Simulation summary

compound, system, method, remark, result
out-diffusion of chlorine at the (110) face of rhodium, "1.6 Cl atoms/nm², from the most stable site 2.15–4.3 Å below the surface to the most stable surface site", r²SCAN+rVV10 + harmonic transition-state theory on rescaled rev-vdW-DF2 geometries and vibrations, "not checked against measurements; metastable, as a structure with a displaced host atom lies over 1 eV lower; a lower route may have been missed", log₁₀(k/s⁻¹) at 200 °C 10.3; log₁₀(k/s⁻¹) at 300 °C 10.8; log₁₀(k/s⁻¹) at 400 °C 11.1
H out-diffusion at the Si/Ti-terminated Ti5Si3(0001) surface, "10.4 H nm⁻² adsorbed layer with 5 atoms per cell, most weakly bound atom from its lowest-energy site at depth 2.15 to 4.3 Å to its lowest-energy site at depth 0 to 2.15 Å, other atoms of the layer left on the surface, tunneling excluded", BEEF-vdW + harmonic transition-state theory on rescaled rev-vdW-DF2 geometries and vibrations, not checked against measurements, log₁₀(k/s⁻¹) at 200 °C 8.6; log₁₀(k/s⁻¹) at 300 °C 9.3; log₁₀(k/s⁻¹) at 400 °C 9.8
outward diffusion of N at the Si-terminated IrSi(011) surface, "axes b < a < c, the most weakly bound atom of an adsorbed layer of 5.1 N atoms/nm² (4 per cell), with the others left on the surface, from its most stable site up to 2.15 Å deep to that on the surface", RPBE + harmonic transition-state theory on rescaled rev-vdW-DF2 geometries and vibrations, "not checked against measurements; the layer reconstructs the surface, and other reconstructions may be lower; a whole plane shifted sideways, so it may depend on the slab's size; metastable, as a structure with another adatom moved lies lower; the saddle leads to a state with another adatom moved", log₁₀(k/s⁻¹) at 200 °C -1.5; log₁₀(k/s⁻¹) at 300 °C 1.1; log₁₀(k/s⁻¹) at 400 °C 2.9
Ta2O5 in non-crystalline form, "reaction Ta-O + HBr → Ta-Br + H-O of one molecule with one Ta-O bond, for cleavage of one 2.01 Å bond selected for a low transition-state energy, where the attacked Ta has 5 O neighbors and the departing O has 3 Ta neighbors, with angles of 100° and 141° to the bond at that O", transition-state theory on r²SCAN+rVV10, not checked against measurements; a learned potential made the glass; the search is unsure in glasses with a metal; the attacked bond doesn't fully break; no tunnelling or back reaction, "log10 of the reaction rate constant k in s⁻¹ at 400 °C, starting from the molecular precursor state beside the bond 10.7; log10 of the rate in s⁻¹, normalized per bond, at the equilibrium gas loading for 1 bar and 400 °C 0.3; log10 of the reaction rate constant k in s⁻¹ at 900 °C, starting from the molecular precursor state beside the bond 11.6; log10 of the rate in s⁻¹, normalized per bond, at the equilibrium gas loading for 1 bar and 900 °C 2.5"
outward diffusion of N at the Al-terminated γ-TiAl(110) surface, "indices of the four-atom cell, 1.5 N atoms/nm², from its most stable site up to 2.15 Å deep to that on the surface", rev-vdW-DF2 + harmonic transition-state theory, not checked against measurements, log₁₀(k/s⁻¹) at 200 °C -7.2; log₁₀(k/s⁻¹) at 300 °C -3.7; log₁₀(k/s⁻¹) at 400 °C -1.2
inward O diffusion at Pt(111), "most weakly bound atom of a 14.8 atoms/nm² O adlayer (7 per cell), the rest remaining adsorbed, from its most stable subsurface site within 2.15 Å of the surface to its most stable site at a depth of 2.15–4.3 Å", RPBE + harmonic transition-state theory on rescaled rev-vdW-DF2 geometries and vibrations, "not checked against measurements; a host atom moved far off its site; metastable, as a structure with a displaced host atom lies lower; the saddle leads to a state with a displaced host atom", log₁₀(k/s⁻¹) at 200 °C -3.5; log₁₀(k/s⁻¹) at 300 °C -0.6; log₁₀(k/s⁻¹) at 400 °C 1.5
N out-diffusion at the Al/Ni-terminated NiAl(110) surface, "4 N adatoms per cell (5.7 per nm²), the least tightly bound one going from its lowest-energy absorbed state 2.15–4.3 Å deep to the lowest-energy one up to 2.15 Å deep, the rest staying on the surface", rev-vdW-DF2 + harmonic transition-state theory, not checked against measurements, log₁₀(k/s⁻¹) at 200 °C 12.1; log₁₀(k/s⁻¹) at 300 °C 12.3; log₁₀(k/s⁻¹) at 400 °C 12.4
boron ingress at the Co/Si-terminated (110) face of CoSi2, "1.2 B atoms per nm², from the lowest-energy adsorption site to the lowest-energy subsurface site at depth ≤ 2.15 Å", RPBE + harmonic transition-state theory on rescaled rev-vdW-DF2 geometries and vibrations, not checked against measurements, log₁₀(k/s⁻¹) at 200 °C 8.7; log₁₀(k/s⁻¹) at 300 °C 9.5; log₁₀(k/s⁻¹) at 400 °C 10.1
out-diffusion of nitrogen at the (110) face of niobium, "1.6 N atoms/nm², from the lowest-energy site at a depth of 2.15–4.3 Å to the lowest-energy site within 2.15 Å below the surface", RPBE + harmonic transition-state theory on rescaled rev-vdW-DF2 geometries and vibrations, the same calculation in rev-vdW-DF2 missed its lab check, log₁₀(k/s⁻¹) at 200 °C -5.7; log₁₀(k/s⁻¹) at 300 °C -2.4; log₁₀(k/s⁻¹) at 400 °C -0.1
outward diffusion of F at the Si-terminated tetragonal MoSi2(112) surface, "the most weakly bound atom of an adsorbed layer of 9.7 F atoms/nm² (8 per cell), with the others left on the surface, from its most stable site up to 2.15 Å deep to that on the surface", BEEF-vdW + harmonic transition-state theory on rescaled rev-vdW-DF2 geometries and vibrations, "not checked against measurements; a whole plane shifted sideways, so it may depend on the slab's size; a lower route may have been missed; rough, as the saddle is mainly a motion of other atoms", log₁₀(k/s⁻¹) at 200 °C 6.4; log₁₀(k/s⁻¹) at 300 °C 7.5; log₁₀(k/s⁻¹) at 400 °C 8.3
inward F diffusion at Cu(111), "5.9 fluorine adatoms per square nanometer (3 per cell), all left on the surface but the most weakly bound, which moves from its best surface site to its best buried site no deeper than 2.15 Å", BEEF-vdW + harmonic transition-state theory on rescaled rev-vdW-DF2 geometries and vibrations, "not checked against measurements; a lower route may have been missed; rough, as the saddle is mainly a motion of other atoms; the saddle leads to a state with another adatom moved", log₁₀(k/s⁻¹) at 200 °C -9.7; log₁₀(k/s⁻¹) at 300 °C -5.9; log₁₀(k/s⁻¹) at 400 °C -3.2
Si32C16O48H32 model of organosilicate glass (SiCOH) in which one bridge in four is CH2, "reaction Si-O + CH3OH → Si-OCH3 + H-O of one molecule with one Si-O bond, single typical site: bond length 1.62 Å, Si under attack with 3 O and 1 C neighbors, departing O with 2 Si neighbors and a bond angle of 133°", transition-state theory on r²SCAN+rVV10, not checked against measurements; the glass is a bond-switching model; may be several orders of magnitude too high; the highest of 2 saddles; no tunnelling or back reaction, "log10 of the reaction rate constant k in s⁻¹ at 25 °C, starting from the molecular precursor state beside the bond -31.5; log10 of the rate in s⁻¹, normalized per bond, at the equilibrium gas loading for 1 bar and 25 °C -31.5"
inward H diffusion at Mo(111), "1.9 H atoms per nm², from the lowest-energy site up to 2.15 Å below the surface to the lowest-energy site 2.15–4.3 Å below it, without tunneling", RPBE + harmonic transition-state theory on rescaled rev-vdW-DF2 geometries and vibrations, the same calculation in rev-vdW-DF2 missed its lab check, log₁₀(k/s⁻¹) at 200 °C 10.9; log₁₀(k/s⁻¹) at 300 °C 11.3; log₁₀(k/s⁻¹) at 400 °C 11.6
out-diffusion of hydrogen at the (111) face of palladium, "H coverage 10.1 nm⁻² (6 atoms/cell), the most weakly held atom returning from its lowest-energy site at depth ≤2.15 Å to its lowest-energy surface site, the rest remaining adsorbed, no tunneling", RPBE + harmonic transition-state theory on rescaled rev-vdW-DF2 geometries and vibrations, not checked against measurements, log₁₀(k/s⁻¹) at 200 °C 11.8; log₁₀(k/s⁻¹) at 300 °C 11.9; log₁₀(k/s⁻¹) at 400 °C 12.0
GeS2 in non-crystalline form, "reaction S-S + HCl → S-Cl + H-S of one molecule with one S-S bond, one 2.05 Å target bond screened for a low TS, attacked S coordinated by 1 S and 1 Ge, leaving S coordinated by 1 S and 1 Ge at 100° to the bond", transition-state theory on r²SCAN+rVV10, "not checked against measurements; a learned potential made the glass; may be several orders of magnitude too high; the highest of 2 saddles; rough, as the saddle's unstable mode wasn't resolved; the attacked bond doesn't fully break; no tunnelling or back reaction", "log10 of the reaction rate constant k in s⁻¹ at 25 °C, starting from the molecular precursor state beside the bond -14.7; log10 of the rate in s⁻¹, normalized per bond, at the equilibrium gas loading for 1 bar and 25 °C -19.0"
O diffusion in Ru toward the stepped (10-15) surface, "least strongly bound atom of the O adlayer (14.8 nm⁻², 15 per cell), from its lowest-energy site within 2.15 Å below the surface to its lowest-energy adsorption site, other adatoms remaining on the surface", RPBE + harmonic transition-state theory on rescaled rev-vdW-DF2 geometries and vibrations, not checked against measurements; the highest saddle may be that of a move along the surface, log₁₀(k/s⁻¹) at 200 °C 7.1; log₁₀(k/s⁻¹) at 300 °C 8.2; log₁₀(k/s⁻¹) at 400 °C 8.9
N migration toward the surface in a ferromagnetic Co(0001) slab, "2 N adatoms per cell (4.2 per nm²), the least tightly bound one going from its lowest-energy absorbed state 2.15–4.3 Å deep to the lowest-energy one up to 2.15 Å deep, the rest staying on the surface", rev-vdW-DF2 + harmonic transition-state theory, not checked against measurements, log₁₀(k/s⁻¹) at 200 °C -2.5; log₁₀(k/s⁻¹) at 300 °C 0.2; log₁₀(k/s⁻¹) at 400 °C 2.1
N out-diffusion at Al-terminated Al3Ti(110), "least strongly bound atom of the N adlayer (5.7 nm⁻², 4 per cell), from its lowest-energy site within 2.15 Å below the surface to its lowest-energy adsorption site, other adatoms remaining on the surface", rev-vdW-DF2 + harmonic transition-state theory, not checked against measurements, log₁₀(k/s⁻¹) at 200 °C 9.8; log₁₀(k/s⁻¹) at 300 °C 10.4; log₁₀(k/s⁻¹) at 400 °C 10.8
inward diffusion of B at the Al/Co-terminated CoAl(110) surface, "1.5 B atoms/nm², from its most stable site on the surface to that up to 2.15 Å deep", rev-vdW-DF2 + harmonic transition-state theory, not checked against measurements, log₁₀(k/s⁻¹) at 200 °C -3.3; log₁₀(k/s⁻¹) at 300 °C -0.5; log₁₀(k/s⁻¹) at 400 °C 1.5
amorphous ZnSnO3, "reaction Zn-O + NH3 → Zn-NH2 + H-O of one molecule with one Zn-O bond, at one 1.96 Å bond picked for a low product, with the attacked Zn bonded to 4 O, and the leaving O to 3 Zn and 1 Sn at angles of 98°, 109° and 148° to the bond", transition-state theory on r²SCAN+rVV10, "not checked against measurements; a learned potential made the glass; other bonds change too; the search is unsure in glasses with a metal; includes the molecule's move from another atom, where it may react more easily; the attacked bond doesn't fully break; no tunnelling or back reaction", "log10 of the reaction rate constant k in s⁻¹ at 400 °C, starting from the molecular precursor state beside the bond 5.1; log10 of the reaction rate constant k in s⁻¹ at 900 °C, starting from the molecular precursor state beside the bond 8.3"
F out-diffusion at Sc-terminated ScSi(010), "c < a < b axes, F loading 1.7 atoms/nm², from the preferred subsurface site (depth 0–2.15 Å) out to the preferred surface site", r²SCAN+rVV10 + harmonic transition-state theory on rescaled rev-vdW-DF2 geometries and vibrations, "not checked against measurements; run without spin, though it may be magnetic; metastable, as a structure with a displaced host atom lies lower; a lower minimum on the inner side makes the barrier from there higher; the saddle leads to a state with a displaced host atom", log₁₀(k/s⁻¹) at 200 °C 10.0; log₁₀(k/s⁻¹) at 300 °C 10.5; log₁₀(k/s⁻¹) at 400 °C 10.8
nitrogen ingress at the Co/Si-terminated (100) face of CoSi, "nitrogen at 1.3 atoms per nm², moving from its lowest energy minimum at depths up to 2.15 Å to its lowest at depths of 2.15 to 4.3 Å", RPBE + harmonic transition-state theory on rescaled rev-vdW-DF2 geometries and vibrations, not checked against measurements; a lower route may have been missed, log₁₀(k/s⁻¹) at 200 °C -4.1; log₁₀(k/s⁻¹) at 300 °C -1.1; log₁₀(k/s⁻¹) at 400 °C 1.0
H out-diffusion at the Ni/Si-terminated NiSi(010) surface, "axes b < a < c, the most weakly bound atom of an adsorbed layer of 10.4 H atoms/nm² (6 per cell), with the others left on the surface, from its most stable site up to 2.15 Å deep to that on the surface, no tunneling", BEEF-vdW + harmonic transition-state theory on rescaled rev-vdW-DF2 geometries and vibrations, not checked against measurements, log₁₀(k/s⁻¹) at 200 °C 10.8; log₁₀(k/s⁻¹) at 300 °C 11.2; log₁₀(k/s⁻¹) at 400 °C 11.5
sulfur ingress at the Al/Rh-terminated (110) face of RhAl, "S coverage 1.3 nm⁻², inward, lowest-energy surface site → lowest-energy site at 2.15–4.3 Å depth", rev-vdW-DF2 + harmonic transition-state theory, not checked against measurements; the saddle leads to a state with a displaced host atom, log₁₀(k/s⁻¹) at 200 °C -53.7; log₁₀(k/s⁻¹) at 300 °C -42.1; log₁₀(k/s⁻¹) at 400 °C -34.0